DFT results

When C2H14F2Fe2N2O10S2 [P-1] is calculated with r²SCAN+U+rVV10 and HSE06, the static dielectric constant is 6.